DFT results

CuAgTi$_3$TeP$_6$O$_{24}$ (space group R3) by r²SCAN => average volume per atom 13 Å³/atom
GaBP$_2$ (space group P3m1) by PET-MAD-S 1.6 (machine-learned potential) => average volume per atom 16 Å³/atom